Relaxed structures from a DFT study of K on Zn's site in MgZnO2 (Pmc21)

They can include metastable forms and reference structures, such as a clean host or a free molecule. Learned potentials proposed many of the starting structures, and made any amorphous part.

A periodic cell (KMg16O32Zn15, charge -1), relaxed in r2SCAN with forces of up to 0.10 eV/Å left:
64
Lattice="-6.5291 5.614 5.1527 -6.5291 5.614 -5.1527 -6.5291 -5.614 5.1527" pbc="T T T"
Mg -6.595 4.603 -2.571
Mg -9.781 4.701 -2.563
O -8.222 3.704 -1.97
O -4.896 3.778 -2.027
O -9.857 6.566 -1.978
Mg -9.777 0.947 -0.1
Zn -11.425 3.778 -0.06
Mg -6.536 0.975 0.002
Mg -3.26 0.972 0.003
Zn -8.178 3.752 0.004
Zn -4.896 3.76 -0.043
Mg -9.796 6.601 -0.022
Zn -11.426 9.371 0.037
O -11.43 1.868 0.161
O -8.183 1.863 0.586
O -4.897 1.874 0.56
O -6.524 4.633 0.638
O -13.05 4.732 0.603
O -9.8 4.734 0.599
O -11.427 7.483 0.604
O -13.066 10.327 0.597
Zn -4.907 1.896 2.543
Mg -9.731 -1.006 2.574
Mg -6.539 -0.913 2.584
Zn -14.711 1.842 2.586
Zn -8.159 1.849 2.581
K -11.465 1.881 2.597
Mg -16.324 4.6 2.578
Mg -6.529 4.598 2.58
Mg -13.071 4.762 2.581
Mg -9.779 4.759 2.579
Zn -14.718 7.486 2.555
Zn -11.424 7.481 2.593
O -4.897 -1.813 3.087
O -14.662 3.75 3.144
O -16.309 6.474 3.082
O -8.103 -1.894 3.188
O -6.485 0.95 3.174
O -8.188 3.754 3.151
O -4.897 3.75 3.201
O -13.09 6.618 3.193
O -9.761 6.615 3.196
O -9.493 0.726 3.332
O -11.425 4.168 3.305
O -13.409 0.695 3.365
Mg -6.552 -4.67 5.045
Mg -6.526 0.983 5.129
Zn -14.67 3.758 5.134
Zn -8.183 3.757 5.138
Zn -8.142 -1.862 5.163
Mg -13.102 0.914 5.244
Mg -9.759 0.921 5.222
Zn -11.425 3.792 5.194
O -8.14 -3.754 5.742
O -11.428 1.867 5.717
O -8.136 1.891 5.742
O -16.314 4.711 5.744
O -9.796 -0.972 5.785
O -14.72 1.898 5.752
O -13.097 4.737 5.786
O -9.755 4.736 5.792
Zn -14.671 1.886 7.715
Zn -11.425 1.884 7.769
O -13.077 0.862 8.225

A periodic cell (KMg16O32Zn15, charge +1), relaxed in r2SCAN with forces of up to 0.18 eV/Å left:
64
Lattice="-6.5291 5.614 5.1527 -6.5291 5.614 -5.1527 -6.5291 -5.614 5.1527" pbc="T T T"
Mg -6.352 4.475 -2.534
O -4.795 3.476 -2
O -8.111 3.839 -2.006
O -9.83 6.533 -1.934
Mg -3.279 0.959 -0.102
Zn -11.419 3.838 -0.062
Mg -9.806 0.938 -0.047
Mg -6.529 0.994 -0.039
O -11.472 1.887 0.021
Zn -4.888 3.729 -0.038
Zn -8.191 3.753 -0.032
Mg -9.748 6.56 0.026
Zn -11.405 9.338 0.028
O -11.417 7.438 0.536
O -8.205 1.85 0.6
O -4.88 1.833 0.619
O -9.78 4.694 0.616
O -6.551 4.563 0.667
O -13.062 4.702 0.651
O -13.011 10.362 0.657
K -12.251 2.142 2.319
Zn -15.195 2.102 2.367
Mg -6.537 -0.927 2.515
Mg -3.225 -0.912 2.54
Zn -7.922 2.036 2.466
Zn -11.386 7.287 2.516
Zn -14.723 7.572 2.513
Mg -9.841 -1.071 2.567
Zn -4.949 1.849 2.589
Mg -6.515 4.591 2.6
Mg -9.774 4.667 2.584
Mg -13.104 4.83 2.619
O -8.144 -1.819 3.149
O -4.883 -1.691 3.121
O -14.687 3.761 3.124
O -16.241 6.536 3.141
O -9.676 6.538 3.108
O -6.585 0.911 3.203
O -8.164 3.746 3.222
O -4.875 3.729 3.195
O -13.127 6.664 3.166
O -11.449 4.165 3.302
O -10.548 0.64 3.369
O -11.976 0.288 3.799
Mg -6.58 -4.71 4.928
Zn -8.144 -1.815 5.123
Zn -14.664 3.751 5.136
Mg -6.548 0.946 5.167
Zn -11.404 3.816 5.191
Zn -8.145 3.77 5.219
Mg -9.895 0.969 5.26
Mg -12.888 0.902 5.554
O -14.607 1.85 5.636
O -8.136 -3.757 5.699
O -8.194 1.859 5.67
O -13.108 4.764 5.733
O -9.794 -0.942 5.779
O -16.308 4.696 5.763
O -9.722 4.77 5.761
O -11.364 2.02 5.951
Zn -14.678 1.941 7.64
Mg -9.819 -0.907 7.736
Zn -11.373 1.974 7.969
O -13.08 0.877 8.112

A periodic cell (KMg16O32Zn15, atomic moments summing to 0.9 μB), relaxed in r2SCAN:
64
Lattice="-6.5291 5.614 5.1527 -6.5291 5.614 -5.1527 -6.5291 -5.614 5.1527" pbc="T T T"
Mg -6.596 4.595 -2.58
Mg -9.786 4.688 -2.572
O -8.22 3.717 -1.966
O -4.9 3.79 -2.017
O -9.848 6.557 -1.975
Mg -9.771 0.945 -0.11
Zn -11.428 3.777 -0.066
Mg -6.534 0.974 -0.003
Mg -3.265 0.973 -0.004
Zn -8.185 3.746 0.011
Zn -4.899 3.752 -0.032
Mg -9.804 6.596 -0.009
Zn -11.429 9.377 0.031
O -11.429 1.867 0.168
O -8.181 1.858 0.593
O -4.899 1.87 0.571
O -6.531 4.639 0.628
O -13.05 4.726 0.602
O -9.808 4.727 0.602
O -11.428 7.491 0.601
O -13.069 10.331 0.597
Zn -4.899 1.895 2.545
Mg -9.734 -1.018 2.572
Mg -6.541 -0.925 2.579
Zn -14.728 1.858 2.575
K -11.429 1.884 2.613
Zn -8.129 1.857 2.577
Mg -6.53 4.601 2.575
Mg -13.085 4.763 2.576
Mg -9.77 4.762 2.576
Zn -14.71 7.498 2.559
Zn -11.428 7.496 2.587
O -4.899 -1.82 3.082
O -14.667 3.748 3.147
O -8.189 3.749 3.148
O -16.307 6.482 3.07
O -8.108 -1.896 3.185
O -6.478 0.944 3.178
O -4.899 3.744 3.195
O -13.086 6.616 3.19
O -9.771 6.615 3.189
O -13.403 0.724 3.343
O -9.454 0.724 3.342
O -11.428 4.167 3.316
Mg -6.557 -4.67 5.044
Mg -6.524 0.982 5.145
Zn -14.68 3.76 5.137
Zn -8.178 3.759 5.137
Zn -8.143 -1.867 5.163
Zn -11.428 3.787 5.21
Mg -13.105 0.918 5.253
Mg -9.752 0.918 5.253
O -8.146 -3.756 5.744
O -14.724 1.897 5.746
O -11.429 1.868 5.704
O -8.133 1.896 5.746
O -16.318 4.718 5.748
O -9.796 -0.975 5.781
O -13.095 4.731 5.779
O -9.763 4.731 5.78
Mg -9.798 -1.013 7.729
Zn -14.676 1.884 7.712
Zn -11.429 1.88 7.774
O -13.08 0.867 8.224

A periodic cell (KMg40O80Zn39, charge -1), relaxed in r2SCAN with forces of up to 0.11 eV/Å left:
160
Lattice="13.0582 0 0 6.5291 5.614 -10.3053 6.5291 11.228 5.1527" pbc="T T T"
Mg 6.467 4.584 -7.732
Mg 9.845 4.591 -7.735
Mg 13.055 4.657 -7.723
Mg 16.322 4.655 -7.72
K 8.14 7.5 -7.723
Zn 11.451 7.466 -7.73
Zn 14.686 7.501 -7.746
Zn 17.917 7.463 -7.725
Mg 13.051 10.273 -7.736
Mg 16.329 10.274 -7.733
Mg 9.813 10.368 -7.722
Mg 19.566 10.371 -7.721
O 11.417 9.376 -7.151
O 14.69 9.386 -7.152
O 17.964 9.374 -7.151
O 13.108 6.533 -7.142
O 16.26 6.531 -7.14
O 13.063 12.143 -7.13
O 16.318 12.145 -7.13
O 19.544 12.24 -7.123
O 22.894 12.239 -7.125
O 6.175 6.307 -6.978
O 10.119 6.322 -6.992
O 21.219 9.794 -6.999
Zn 4.905 3.747 -5.179
Zn 8.165 3.748 -5.156
Zn 11.421 3.749 -5.181
Mg 13.051 6.583 -5.18
Mg 16.326 6.583 -5.179
Zn 11.408 9.36 -5.153
Zn 14.689 9.355 -5.157
Zn 17.972 9.36 -5.154
Mg 13.058 12.18 -5.157
Mg 16.322 12.182 -5.157
Mg 19.592 12.18 -5.154
Mg 22.846 12.178 -5.156
Zn 14.686 14.979 -5.156
Zn 17.954 14.968 -5.152
Zn 24.477 14.967 -5.15
Zn 14.693 3.75 -5.146
Mg 6.471 6.522 -5.103
Mg 9.842 6.527 -5.112
Zn 8.161 9.405 -5.127
Zn 21.216 14.97 -5.14
O 13.044 4.711 -4.579
O 16.339 4.711 -4.578
O 8.156 7.465 -4.631
O 14.688 7.477 -4.567
O 13.061 10.309 -4.561
O 16.318 10.31 -4.563
O 11.427 13.081 -4.572
O 14.69 13.09 -4.574
O 17.953 13.082 -4.571
O 21.22 13.087 -4.554
O 13.054 15.927 -4.563
O 16.319 15.926 -4.565
O 19.583 15.927 -4.552
O 22.851 15.927 -4.55
O 6.534 4.647 -4.497
O 9.792 4.653 -4.501
O 11.446 7.496 -4.524
O 17.928 7.498 -4.521
O 9.821 10.327 -4.495
O 19.558 10.329 -4.495
Zn 4.921 1.881 -2.602
Zn 8.165 1.871 -2.586
Zn 11.403 1.884 -2.606
Mg 9.792 4.643 -2.55
Mg 13.042 4.68 -2.611
Mg 16.336 4.681 -2.61
Zn 8.156 7.464 -2.631
Zn 11.428 7.492 -2.558
Zn 14.686 7.476 -2.586
Zn 17.943 7.492 -2.556
Mg 13.061 10.257 -2.592
Mg 16.319 10.259 -2.593
Zn 11.401 13.028 -2.582
Zn 17.983 13.035 -2.58
Zn 14.691 13.084 -2.581
Zn 21.223 13.093 -2.556
Zn 14.692 1.891 -2.498
Mg 6.529 4.639 -2.547
Mg 9.793 10.258 -2.544
Mg 19.586 10.261 -2.544
O 14.689 3.821 -2.069
O 8.162 3.744 -1.97
O 4.885 3.754 -1.985
O 11.434 3.755 -1.984
O 6.529 6.526 -1.986
O 9.785 6.528 -1.985
O 13.056 6.538 -1.965
O 16.316 6.539 -1.963
O 8.16 9.329 -2.002
O 11.436 9.37 -1.973
O 14.691 9.36 -1.99
O 17.943 9.371 -1.972
O 13.066 12.122 -1.985
O 16.318 12.124 -1.986
O 11.378 14.882 -2.005
O 17.994 14.892 -2.008
O 14.687 14.97 -2
O 21.216 14.973 -1.987
O 9.773 12.117 -1.94
O 19.609 12.121 -1.941
Mg 3.289 0.941 -0.1
Mg 13.028 0.94 -0.104
Zn 14.688 3.771 -0.066
Mg 6.528 0.96 -0.001
Mg 9.793 0.959 0.002
Zn 4.87 3.744 0.005
Zn 8.164 3.748 0.011
Zn 11.448 3.743 0.008
Mg 6.529 6.565 -0.014
Mg 9.793 6.566 -0.013
Mg 13.062 6.579 0
Mg 16.318 6.58 0.002
Zn 8.165 9.337 -0.018
Zn 11.437 9.364 0.006
Zn 14.695 9.363 0.001
Zn 17.951 9.364 0.006
Mg 9.786 12.192 0.033
Mg 13.062 12.179 -0.015
Mg 16.322 12.179 -0.016
Mg 19.599 12.193 0.033
O 1.629 1.862 0.136
O 4.891 1.862 0.569
O 8.16 1.868 0.57
O 11.429 1.862 0.574
O 3.255 4.714 0.606
O 6.521 4.696 0.595
O 9.801 4.699 0.598
O 13.063 4.715 0.607
O 8.161 7.46 0.582
O 11.418 7.477 0.575
O 14.69 7.486 0.595
O 17.963 7.477 0.576
O 9.787 10.294 0.579
O 13.064 10.312 0.61
O 16.323 10.314 0.611
O 19.598 10.295 0.579
O 11.44 13.086 0.57
O 14.693 13.077 0.577
O 17.944 13.088 0.566
O 21.222 13.105 0.621
Mg 6.532 10.258 2.543
Mg 9.789 10.257 2.544
Zn 4.93 7.516 2.568
Zn 8.16 7.474 2.572
Zn 11.395 7.517 2.566
Zn 14.691 7.494 2.594
Mg 13.059 10.281 2.582
Mg 16.322 10.281 2.583
O 8.16 9.36 3.148
O 9.839 12.121 3.083
O 19.542 12.123 3.08
O 11.419 9.388 3.161
O 14.69 9.386 3.174
O 17.961 9.388 3.162
O 13.068 12.151 3.178
O 16.317 12.151 3.18

A periodic cell (KMg16O32Zn15, charge -1), relaxed in HSE06:
64
Lattice="-6.5291 5.614 5.1527 -6.5291 5.614 -5.1527 -6.5291 -5.614 5.1527" pbc="T T T"
Mg -6.599 4.608 -2.571
Mg -9.784 4.697 -2.567
O -8.223 3.706 -1.968
O -4.899 3.778 -2.017
O -9.858 6.56 -1.976
Mg -9.778 0.945 -0.1
Zn -11.424 3.775 -0.066
Mg -6.537 0.972 0.001
Mg -3.259 0.971 0.002
Zn -8.178 3.745 0.005
Zn -4.897 3.753 -0.034
Mg -9.798 6.597 -0.02
Zn -11.427 9.371 0.033
O -11.427 1.871 0.149
O -8.184 1.86 0.589
O -4.898 1.871 0.565
O -6.527 4.636 0.633
O -13.05 4.726 0.599
O -9.8 4.727 0.599
O -11.427 7.487 0.608
O -13.066 10.326 0.595
Zn -4.903 1.894 2.548
Mg -9.732 -0.999 2.581
Mg -6.541 -0.916 2.582
Zn -14.717 1.847 2.587
K -11.448 1.888 2.59
Zn -8.148 1.85 2.587
Mg -6.53 4.606 2.578
Mg -13.068 4.759 2.582
Mg -9.782 4.758 2.582
Zn -14.714 7.494 2.557
Zn -11.428 7.485 2.593
O -4.899 -1.817 3.087
O -16.304 6.481 3.08
O -8.107 -1.898 3.188
O -6.477 0.946 3.177
O -14.664 3.756 3.153
O -8.186 3.758 3.157
O -4.898 3.751 3.197
O -13.092 6.617 3.191
O -9.763 6.619 3.192
O -13.401 0.709 3.347
O -9.484 0.725 3.329
O -11.425 4.17 3.311
Mg -6.546 -4.67 5.045
Mg -6.526 0.983 5.135
Zn -14.674 3.755 5.139
Zn -8.18 3.753 5.143
Zn -8.144 -1.867 5.164
Mg -13.105 0.918 5.229
Mg -9.758 0.92 5.214
Zn -11.426 3.792 5.193
O -8.139 -3.756 5.741
O -11.43 1.867 5.715
O -16.317 4.709 5.747
O -9.797 -0.973 5.783
O -14.723 1.896 5.756
O -8.138 1.89 5.75
O -13.098 4.732 5.784
O -9.755 4.732 5.787
Mg -9.794 -1.008 7.73
Zn -14.674 1.888 7.714
Zn -11.425 1.882 7.768
O -13.081 0.871 8.226

A periodic cell (KMg16O32Zn15, net moment 1 μB), relaxed in HSE06 with forces of up to 0.11 eV/Å left:
64
Lattice="-6.5291 5.614 5.1527 -6.5291 5.614 -5.1527 -6.5291 -5.614 5.1527" pbc="T T T"
Mg -6.613 4.628 -2.583
Mg -9.795 4.695 -2.572
O -8.223 3.719 -1.97
O -4.919 3.797 -2.012
O -9.861 6.559 -1.978
Mg -9.787 0.953 -0.165
Mg -6.545 0.965 -0.022
Mg -3.278 0.979 0.009
Zn -4.93 3.748 -0.024
Zn -11.428 3.768 -0.047
Zn -8.199 3.763 0
Mg -13.038 6.595 0.009
Mg -9.802 6.603 -0.019
Zn -11.447 9.379 0.018
O -11.421 1.864 0.196
O -8.201 1.854 0.582
O -4.926 1.871 0.577
O -13.06 4.726 0.594
O -9.811 4.737 0.602
O -6.551 4.655 0.627
O -11.423 7.503 0.61
O -13.078 10.331 0.587
Mg -9.758 -1.12 2.523
Zn -8.033 1.939 2.526
Mg -6.527 -0.931 2.571
K -11.305 1.817 2.63
Zn -14.714 1.853 2.584
Zn -4.899 1.894 2.553
Mg -6.543 4.644 2.574
Mg -13.077 4.729 2.574
Mg -9.806 4.773 2.579
Zn -14.694 7.512 2.555
Zn -11.444 7.491 2.592
O -16.315 6.483 3.006
O -4.902 -1.817 3.099
O -8.119 -1.863 3.19
O -6.513 0.936 3.19
O -14.686 3.757 3.152
O -8.202 3.766 3.151
O -4.928 3.751 3.187
O -13.095 6.599 3.174
O -9.781 6.631 3.197
O -13.343 0.756 3.306
O -11.436 4.105 3.277
O -9.344 0.669 3.391
Mg -6.552 -4.654 5.073
Zn -14.681 3.76 5.127
Zn -8.19 3.772 5.147
Zn -8.139 -1.881 5.179
Mg -13.121 0.933 5.205
Zn -11.438 3.801 5.175
Mg -9.771 0.926 5.42
O -8.158 -3.754 5.741
O -11.443 1.869 5.697
O -8.131 1.894 5.731
O -16.333 4.737 5.737
O -9.81 -0.983 5.766
O -14.73 1.909 5.76
O -13.104 4.735 5.778
O -9.774 4.733 5.779
Mg -9.813 -1.034 7.721
Zn -14.685 1.889 7.72
Zn -11.454 1.9 7.77
O -13.091 0.896 8.248

A periodic cell (KMg16O32Zn15, charge +1), relaxed in HSE06:
64
Lattice="-6.5291 5.614 5.1527 -6.5291 5.614 -5.1527 -6.5291 -5.614 5.1527" pbc="T T T"
Mg -6.355 4.475 -2.537
O -4.809 3.476 -2.002
O -8.109 3.829 -2.002
O -9.818 6.55 -1.951
Mg -9.805 0.937 -0.058
Mg -3.273 0.954 -0.091
Zn -11.412 3.836 -0.075
Mg -6.53 0.984 -0.035
O -11.463 1.891 0.017
Zn -4.891 3.722 -0.035
Zn -8.183 3.757 -0.028
Mg -9.748 6.562 0.016
Zn -11.404 9.336 0.02
O -11.42 7.439 0.535
O -4.879 1.832 0.619
O -8.205 1.855 0.602
O -13.059 4.699 0.639
O -9.777 4.695 0.609
O -6.546 4.565 0.678
O -13.011 10.351 0.652
K -12.223 2.144 2.323
Zn -15.173 2.11 2.371
Mg -6.543 -0.92 2.523
Mg -3.222 -0.907 2.543
Zn -7.94 2.041 2.463
Zn -11.393 7.297 2.515
Zn -14.715 7.56 2.515
Mg -9.853 -1.081 2.567
Zn -4.949 1.847 2.585
Mg -6.516 4.597 2.606
Mg -9.774 4.684 2.584
Mg -13.095 4.827 2.613
O -8.153 -1.823 3.149
O -4.884 -1.69 3.118
O -14.684 3.764 3.13
O -16.246 6.538 3.13
O -9.686 6.555 3.117
O -6.592 0.929 3.191
O -8.165 3.747 3.216
O -4.876 3.724 3.191
O -13.125 6.657 3.167
O -11.441 4.169 3.308
O -10.57 0.62 3.389
O -11.962 0.296 3.777
Mg -6.566 -4.708 4.94
Zn -8.142 -1.815 5.12
Zn -14.665 3.752 5.142
Mg -6.553 0.948 5.159
Zn -11.404 3.821 5.193
Zn -8.15 3.766 5.211
Mg -9.903 0.961 5.278
Mg -12.891 0.898 5.551
O -14.607 1.85 5.642
O -8.128 -3.75 5.711
O -8.2 1.859 5.673
O -13.107 4.753 5.741
O -9.795 -0.952 5.783
O -16.315 4.691 5.764
O -9.721 4.762 5.765
O -11.373 2.014 5.947
Zn -14.68 1.933 7.644
Mg -9.817 -0.909 7.738
Zn -11.378 1.978 7.961
O -13.084 0.883 8.124

A periodic cell (KMg16O32Zn15, net moment 1 μB), relaxed in HSE06:
64
Lattice="-6.5291 5.614 5.1527 -6.5291 5.614 -5.1527 -6.5291 -5.614 5.1527" pbc="T T T"
Mg -6.598 4.569 -2.596
Mg -9.797 4.686 -2.573
O -8.22 3.726 -1.964
O -4.899 3.8 -2.013
O -9.848 6.558 -1.962
Mg -9.779 0.949 -0.115
Zn -11.429 3.763 -0.051
Mg -6.534 0.962 -0.009
Mg -3.264 0.962 -0.011
Zn -8.194 3.747 0.015
Zn -4.898 3.748 -0.026
Mg -13.048 6.591 0.009
Mg -9.81 6.592 0.011
Zn -11.429 9.381 0.017
O -11.428 1.859 0.191
O -8.181 1.859 0.588
O -4.898 1.869 0.573
O -6.533 4.641 0.618
O -13.051 4.724 0.605
O -9.807 4.723 0.604
O -11.429 7.504 0.607
O -13.065 10.334 0.594
Zn -4.899 1.9 2.545
Mg -9.729 -1.041 2.557
Mg -6.534 -0.927 2.58
K -11.431 1.797 2.64
Zn -14.775 1.893 2.556
Zn -8.086 1.89 2.557
Mg -6.531 4.618 2.569
Mg -9.796 4.749 2.585
Mg -13.059 4.75 2.586
Zn -14.703 7.503 2.559
Zn -11.428 7.493 2.591
O -4.9 -1.823 3.095
O -8.183 3.756 3.15
O -16.306 6.499 3.063
O -8.109 -1.89 3.188
O -6.478 0.945 3.189
O -14.673 3.756 3.15
O -4.899 3.751 3.181
O -13.087 6.62 3.183
O -9.769 6.619 3.181
O -13.452 0.723 3.342
O -9.411 0.725 3.34
O -11.427 4.106 3.288
Mg -6.548 -4.664 5.035
Zn -14.676 3.77 5.139
Zn -8.181 3.769 5.137
Zn -8.135 -1.866 5.167
Zn -11.428 3.798 5.183
Mg -13.11 0.924 5.29
Mg -9.746 0.924 5.285
O -8.146 -3.755 5.742
O -14.727 1.903 5.745
O -11.428 1.858 5.687
O -8.13 1.904 5.746
O -16.322 4.719 5.746
O -9.794 -0.972 5.773
O -13.096 4.729 5.787
O -9.76 4.729 5.787
Mg -9.796 -0.994 7.724
Zn -14.682 1.889 7.711
Zn -11.428 1.889 7.765
O -13.079 0.883 8.213

A periodic cell (KMg16O32Zn15, charge +1), relaxed in DD-RSH-CAM with forces of up to 0.15 eV/Å left:
64
Lattice="-6.5291 5.614 5.1527 -6.5291 5.614 -5.1527 -6.5291 -5.614 5.1527" pbc="T T T"
Mg -6.363 4.474 -2.55
Mg -9.75 4.715 -2.61
O -4.823 3.484 -2.009
O -8.11 3.831 -2.005
O -9.809 6.556 -1.955
Mg -9.795 0.934 -0.077
Mg -3.277 0.947 -0.083
Zn -11.413 3.841 -0.086
Mg -6.523 0.972 -0.045
O -11.452 1.89 -0.006
Zn -4.898 3.729 -0.035
Zn -8.183 3.762 -0.027
Mg -9.751 6.56 0.007
Zn -11.404 9.335 0.02
O -11.419 7.433 0.535
O -4.883 1.833 0.612
O -8.194 1.853 0.585
O -13.06 4.706 0.631
O -9.781 4.702 0.61
O -13.015 10.349 0.644
O -6.552 4.567 0.69
K -12.147 2.137 2.315
Zn -15.149 2.117 2.372
Zn -7.917 2.056 2.448
Mg -6.545 -0.909 2.527
Zn -11.395 7.303 2.52
Zn -14.711 7.555 2.519
Mg -9.866 -1.083 2.563
Zn -4.939 1.852 2.583
Mg -6.509 4.619 2.608
Mg -9.774 4.702 2.585
Mg -13.089 4.819 2.604
O -8.161 -1.81 3.143
O -4.884 -1.684 3.107
O -14.686 3.776 3.138
O -16.25 6.537 3.122
O -9.693 6.557 3.132
O -6.583 0.937 3.189
O -4.877 3.732 3.193
O -8.159 3.761 3.206
O -13.124 6.641 3.162
O -11.437 4.173 3.307
O -10.605 0.565 3.444
O -11.99 0.283 3.776
Mg -6.561 -4.705 4.951
Zn -8.143 -1.817 5.116
Mg -6.552 0.948 5.154
Zn -14.661 3.751 5.152
Zn -11.408 3.825 5.203
Zn -8.157 3.762 5.203
Mg -9.91 0.941 5.307
Mg -12.9 0.888 5.544
O -8.131 -3.752 5.705
O -14.615 1.845 5.655
O -8.202 1.851 5.672
O -9.793 -0.967 5.796
O -16.315 4.697 5.764
O -13.105 4.756 5.751
O -9.724 4.76 5.769
O -11.386 1.999 5.943
Mg -9.818 -0.905 7.739
Zn -14.683 1.929 7.656
Zn -11.387 1.975 7.96
O -13.09 0.891 8.15

A periodic cell (KMg16O32Zn15, charge -1), relaxed in DD-RSH-CAM:
64
Lattice="-6.5291 5.614 5.1527 -6.5291 5.614 -5.1527 -6.5291 -5.614 5.1527" pbc="T T T"
Mg -6.597 4.623 -2.568
Mg -9.785 4.7 -2.57
O -8.219 3.713 -1.977
O -4.9 3.777 -2.018
O -9.857 6.555 -1.969
Mg -9.782 0.939 -0.095
Zn -11.425 3.778 -0.073
Mg -6.536 0.963 -0.001
Mg -3.261 0.962 0.001
Zn -8.176 3.746 0.001
Zn -4.898 3.753 -0.03
Mg -9.8 6.586 -0.017
Zn -11.427 9.372 0.027
O -11.427 1.872 0.134
O -8.182 1.855 0.583
O -4.899 1.866 0.564
O -6.528 4.639 0.638
O -13.051 4.722 0.605
O -9.799 4.722 0.604
O -11.427 7.485 0.602
O -13.066 10.323 0.6
Mg -9.736 -0.984 2.585
Mg -6.541 -0.913 2.581
Zn -14.723 1.844 2.588
Zn -8.14 1.847 2.589
K -11.445 1.883 2.585
Zn -4.901 1.888 2.552
Mg -6.529 4.624 2.577
Mg -13.065 4.76 2.586
Mg -9.786 4.76 2.587
Zn -14.708 7.496 2.558
Zn -11.429 7.482 2.592
O -4.9 -1.814 3.08
O -14.671 3.761 3.15
O -16.298 6.49 3.091
O -8.111 -1.894 3.179
O -6.475 0.942 3.185
O -8.181 3.764 3.153
O -4.899 3.755 3.185
O -13.092 6.613 3.194
O -9.764 6.616 3.196
O -13.397 0.717 3.346
O -9.483 0.731 3.331
O -11.425 4.167 3.307
Mg -6.542 -4.675 5.051
Mg -6.526 0.973 5.138
Zn -14.676 3.753 5.141
Zn -8.178 3.752 5.144
Zn -8.146 -1.867 5.16
Mg -13.106 0.914 5.221
Mg -9.758 0.916 5.209
Zn -11.426 3.8 5.193
O -8.141 -3.76 5.735
O -11.43 1.866 5.716
O -8.137 1.884 5.748
O -9.797 -0.971 5.788
O -14.724 1.89 5.754
O -16.317 4.706 5.753
O -13.1 4.73 5.788
O -9.755 4.73 5.79
Mg -9.796 -0.99 7.729
Zn -14.68 1.888 7.714
Zn -11.425 1.877 7.774
O -13.087 0.879 8.237

A periodic cell (KMg16O32Zn15, net moment 1 μB), relaxed in DD-RSH-CAM:
64
Lattice="-6.5291 5.614 5.1527 -6.5291 5.614 -5.1527 -6.5291 -5.614 5.1527" pbc="T T T"
Mg -6.607 4.639 -2.575
O -8.225 3.729 -1.982
O -4.918 3.783 -2.014
O -9.853 6.558 -1.967
Mg -9.785 0.938 -0.161
Zn -11.431 3.772 -0.059
Mg -6.543 0.955 -0.019
Mg -3.27 0.973 0.003
Zn -4.927 3.749 -0.019
Zn -8.197 3.771 -0.009
Mg -13.053 6.581 0.005
Mg -9.807 6.594 -0.012
Zn -11.456 9.375 0.006
O -11.416 1.861 0.167
O -8.2 1.857 0.572
O -4.921 1.866 0.569
O -13.059 4.72 0.603
O -9.811 4.731 0.604
O -6.55 4.656 0.633
O -11.435 7.496 0.597
O -13.078 10.326 0.596
Mg -9.766 -1.135 2.513
Zn -7.998 1.956 2.509
Mg -6.54 -0.917 2.572
Mg -3.271 -0.908 2.576
Zn -14.714 1.845 2.585
K -11.313 1.822 2.614
Zn -4.893 1.884 2.554
Mg -13.073 4.735 2.581
Mg -6.539 4.66 2.574
Mg -9.804 4.779 2.58
Zn -14.686 7.513 2.563
Zn -11.448 7.479 2.584
O -16.316 6.496 3.013
O -4.909 -1.803 3.091
O -8.195 3.771 3.147
O -8.131 -1.861 3.18
O -6.507 0.941 3.192
O -14.684 3.756 3.152
O -4.923 3.754 3.173
O -13.094 6.597 3.184
O -9.782 6.631 3.195
O -13.339 0.754 3.314
O -11.429 4.113 3.278
O -9.379 0.67 3.391
Mg -6.55 -4.663 5.077
Zn -14.677 3.757 5.129
Zn -8.187 3.773 5.149
Zn -8.144 -1.873 5.174
Mg -13.117 0.928 5.202
Zn -11.438 3.81 5.178
Mg -9.776 0.921 5.449
O -8.156 -3.751 5.735
O -11.438 1.868 5.707
O -8.141 1.891 5.737
O -16.337 4.722 5.739
O -9.81 -0.978 5.782
O -14.73 1.899 5.755
O -13.103 4.734 5.782
O -9.774 4.735 5.78
Mg -9.804 -1.019 7.731
Zn -14.682 1.884 7.72
Zn -11.462 1.904 7.783
O -13.091 0.898 8.262

A periodic cell (KMg16O32Zn15, charge +1, net moment 2 μB), relaxed in HSE06 with forces of up to 0.15 eV/Å left:
64
Lattice="-6.5291 5.614 5.1527 -6.5291 5.614 -5.1527 -6.5291 -5.614 5.1527" pbc="T T T"
Mg -6.589 4.647 -2.583
Mg -9.782 4.691 -2.579
O -8.205 3.724 -1.982
O -4.918 3.786 -2.006
O -9.85 6.547 -1.991
Mg -9.79 0.931 -0.165
Zn -11.432 3.758 -0.108
Mg -6.548 0.969 -0.004
Mg -3.276 0.987 0.023
Zn -4.93 3.745 -0.019
Zn -8.185 3.753 -0.016
Mg -13.04 6.585 -0.012
Mg -9.809 6.597 -0.036
Zn -11.453 9.371 0.02
O -11.417 1.865 0.202
O -8.21 1.85 0.569
O -4.927 1.866 0.58
O -6.556 4.645 0.634
O -13.051 4.702 0.581
O -9.823 4.714 0.584
O -11.427 7.491 0.598
O -13.081 10.316 0.589
Mg -9.773 -1.103 2.521
Zn -8.031 1.921 2.506
Mg -13.195 4.784 2.522
Mg -9.687 4.832 2.521
Mg -6.553 -0.936 2.571
Zn -14.706 1.829 2.571
K -11.314 1.939 2.638
Zn -4.899 1.878 2.55
Mg -6.537 4.625 2.582
Zn -14.682 7.516 2.565
Zn -11.447 7.517 2.569
O -4.905 -1.835 3.044
O -16.306 6.477 2.996
O -8.139 -1.875 3.181
O -6.522 0.923 3.175
O -14.687 3.731 3.159
O -8.213 3.74 3.151
O -4.931 3.729 3.193
O -13.068 6.583 3.189
O -9.809 6.618 3.207
O -13.286 0.789 3.291
O -11.437 4.261 3.344
O -9.386 0.693 3.389
Mg -6.549 -4.672 5.081
Zn -14.701 3.734 5.134
Zn -8.159 -1.893 5.162
Mg -13.121 0.913 5.202
Zn -8.169 3.751 5.153
Mg -9.759 0.9 5.442
Zn -11.439 3.782 5.379
O -8.152 -3.761 5.735
O -11.437 1.865 5.679
O -8.123 1.881 5.748
O -16.33 4.719 5.733
O -9.807 -1.004 5.781
O -14.733 1.883 5.767
O -13.104 4.718 5.758
O -9.779 4.718 5.753
Mg -9.822 -1.055 7.733
Zn -14.687 1.884 7.724
Zn -11.461 1.86 7.79
O -13.102 0.882 8.253
